Computed values

## amorphous InGaZnO₄ (a-InGaZnO₄), O atom (bonded to 2 In, 1 Ga and 1 Zn; 3.29 Å from the defect) at an O vacancy holding two H (charge 0; as two H on metals; the missing O was bonded to 2 In, 1 Ga and 1 Zn; nearest metals Ga at 2.1 Å, In at 2.2 Å, Zn at 2.3 Å, In at 2.5 Å and Zn at 3.2 Å)
HSE06 on r2SCAN geometries results
remark: such values missed their lab check; a learned potential made the glass
C_Q(¹⁷O): 4.19 MHz